Computed values

Crystal & Space group & Functional & Remark & Result \\
\hline
trigonal ZnCdSnO$_3$ & P$\bar{3}$m1, No. 164 & HISS & without LO-TO splitting & top zone-centre optical mode 504 cm^-1 \\
Cu2InAlSeS3 & P1 & DFT (LDA) & doubtful: it includes the strain energy of another functional's geometry & energy of mixing ΔE$_{mix}$ (reference states: Cu$_2$InAlS$_4$ and Cu$_2$InAlSe$_4$, both in space group I$\bar{4}$) 3.582 meV atom⁻¹ \\